We ran r2SCAN+rVV10 on the reaction SiH2Cl2(g) + H* → SiH2Cl* + HCl(g) (exchange with a surface group; the two bonds swap partners) at a surface Si atom on H:3C-SiC(001) (2×1 reconstruction) (1.52 nm² surface cell) and found that its R(Si-Si) in the transition-state geometry, new bond is 2.78 Å, its transition-state interatomic distance of the Cl–H bond made in the reaction is 1.82 Å, its transition-state interatomic distance of the Si–Cl bond broken in the reaction is 2.88 Å, its transition-state interatomic distance of the Si–H bond broken in the reaction is 1.79 Å and its lower limit of the transition-state imaginary frequency is 734 1/cm.

When the removal of one surface atom as HfF4(g) on fluorinated monoclinic HfO2(001), with 7.6 bridging F per nm², after replacing 5.7 O per nm² by 2 F each (1.05 nm² cell) is calculated with RPBE//r2SCAN+rVV10 (remark: not checked against measurements; an upper bound; the starting surface has a lower form), the removal energy at the easiest site found, with any ligands taken from the surface is 0.31 eV.

We ran RPBE on C at a vacancy of Al near Al on Hf's site in HfAl (Cmcm, No. 63) (remark: not checked against measurements) and found that its formation energy relative to that of interstitial C next to a vacancy of Hf is -0.21 eV.

When the reaction Ge-O + NH3 → Ge-NH2 + H-O of one molecule with one Ge-O bond in amorphous phase of GeO$_{2}$ (before reaction, molecule adjacent to a single bond of length 1.77 Å selected for low TS energy, target Ge bound to 4 O, departing O bound to 2 Ge with a bond angle of 114°) is calculated with r2SCAN+rVV10 (remark: a learned potential made the glass), the atoms-in-molecules (AIM) charge on the Ge undergoing attack is 2.50 e, the net atomic charge of the leaving O from Bader analysis is -1.21 e, the AIM charge on the nitrogen atom from the reactant molecule is -1.33 e and the q$_{Bader}$(transferred H) is 0.48 e.

When one Ir atom on suspended single-layer 1T-PtSe$_{2}$ with a closest-spaced pair of V_Se, one per face is calculated with rev-vdW-DF2 on r2SCAN+rVV10 geometries (remark: not checked against measurements; leaving the opening costs more; a lower state that displaces an atom of the sheet isn't counted), the penetration barrier through the sheet from the most stable site is 1.29 eV.

When an Al atom (bonded to 4 O at 1.68 to 1.77 Å; 3.4 Å from the defect's centre; 1.5 Å into the amorphous Al2O3 from the interface) at In on Al's site (charge 0; 0.9 Å into the amorphous Al2O3 from the interface) in a stack of a-Al$_{2}$O$_{3}$/a-InGaZn$_{4}$O$_{7}$ stack is calculated with HSE06 ΔSCF (remark: atoms' shifts narrowly missed their lab check; one small model of the interface; the frozen core made Al's shifts 12% off in test molecules), the Al 2p chemical shift relative to the same atom in the absence of the defect is -0.28 eV.

When the recoil ejection of F from the surface of (110)-oriented molybdenum with 21.5 × 10¹⁴ fluorine atoms/cm² added to its bare surface (outermost F atom with 1 F-Mo bond to the surface, recoil along the outward surface normal, 0.84 nm² cell, 0 K) is calculated with PBEsol on r2SCAN geometries (remark: the same calculation in r2SCAN missed its lab check on differences between elements' cohesive energies), the energy required to fully detach neutral F without re-optimisation of any atomic positions is 5.92 eV.

We ran optB88-vdW//rev-vdW-DF2 on adsorbed HCOOH splitting into adsorbed HCO and OH on Ru(10$\bar{1}$5) predosed with 1.8 PhEt per nm² (1.69 nm² cell, PhEt: ethylbenzene) (remark: not checked against measurements; an adsorbed state may be short-lived) and found that its Δ$_{r}$E for separately adsorbed species is -0.76 eV.

When Mg on In's site next to S on P's site in zinc-blende InP (F-43m) (in its lowest form at each charge) is calculated with DD-r2SCAN, the lowest principal elastic dipole moment at charge 0 (positive sign: defect expands the lattice) is -1.4 eV, the second-largest principal component of the elastic dipole tensor for charge state 0 (positive if the defect expands the lattice) is -1.1 eV and the largest eigenvalue of the defect force-dipole tensor at charge 0 (positive when the defect expands the lattice) is -1.1 eV.

We ran r²SCAN on a threefold-coordinated Si with two O and one Ge neighbours near the SiO$_{2}$/Ge(001) interface (1.1 Å into the amorphous SiO2 from interface 2, total charge 0, reaction: Si• + HCl → Si-Cl + H) (remark: one path at one site in one model; the products have a lower arrangement; only H's modes are counted, with one too many at the saddle; not checked against measurements) and found that its zero-point energy correction to the forward activation energy, with hydrogen is 0.032 eV, its zero-point energy contribution to the forward reaction barrier for deuterium is 0.023 eV, its zero-point shift of the backward barrier, protium is 0.061 eV, its ZPVE correction to the reverse reaction barrier with D is 0.043 eV, its reaction-energy shift from zero-point motion for ¹H is -0.028 eV and its ΔE$_{ZPE}$ (reaction, D) is -0.020 eV.

We ran TASK on a single Si vacancy in the near-interface region of HfO$_{2}$ on (001)-oriented Si (0.3 Å into the Si from interface 2, the lower (001) face of Si against HfO2, at a site bonded to 2 O + 2 Si) (remark: one site in one model; one charge is only metastable; includes a wider rearrangement of the stack; not converged with the cell's size; the same calculation in HSE06 missed its lab check) and found that its 0/-2 trap level above the silicon valence band edge is 1.12 eV, its -1/-2 trap level above the silicon valence band edge is 1.12 eV and its -2/-3 trap level above the silicon valence band edge is 1.61 eV.

When tantalum trialuminide (I4/mmm, No. 139) (tI8 D0₂₂, shear loading on (110) toward [1$\bar{1}$1], all other stresses relaxed) is calculated with r²SCAN, the strain energy at 1.4% shear strain is 1.0 meV atom⁻¹, the strain energy at 3.5% shear strain is 6.3 meV atom⁻¹, the strain energy at 7% shear strain is 24.7 meV atom⁻¹, the strain energy at 10.5% shear strain is 54.3 meV atom⁻¹, the strain energy at 14% shear strain is 93.0 meV atom⁻¹ and the strain energy at 17.5% shear strain is 137.9 meV atom⁻¹.